Simulation summary

We ran DFT (PBEsol) on sulfur replacing antimony (SSb) in Al$_3$As$_2$Sb (I$\bar{4}$m2) (1 out of 5) (remark: doubtful: it includes the strain energy of another functional's geometry) and found that its ΔE$_{sub}$ is -0.74 eV.
We ran DFT (r2SCAN) on neutral interstitial silicon (Si$_{i}$) in NiCo$_2$Si$_6$ (I4/mmm) (45-atom simulation cell, with respect to the elemental phases) and found that its defect formation energy is 3.01 eV.